Simulation summary

| Formula | Symmetry | Method | Remark | Result |
|---|---|---|---|---|
| CsAu3Se2 | P-3m1, #164 | MS2 | doubtful: it includes the strain energy of another functional's geometry | E_form -0.4 eV atom⁻¹ |
| Hf3SSeTe4 | P3m1, #156 | BEEF-vdW | - | atomic volume 30 Å³/atom |
| SrGeSO6 | P312, #149 | BEEF-vdW | - | atomic volume 12 Å³/atom |
| ScHf3C2S2 | P3m1, #156 | HSE06 hybrid DFT | - | atomic volume 15 Å³/atom |
| CaSnO3 | R3c, #161 | PBEsol0 | - | calculated E_g (direct) 5.121 eV |
| Zr6WPt | I4/mmm, #139 | HSE06 hybrid DFT | - | atomic volume 21 Å³/atom |
| LiYCu4 | F-43m | DFT-LDA | without LO-TO splitting | maximum zone-center phonon frequency (no LO-TO splitting) 357 1/cm |
| LaNaOTe | P4/nmm, #129 | r2SCAN meta-GGA | without LO-TO splitting | maximum zone-center phonon frequency (no LO-TO splitting) 426 1/cm |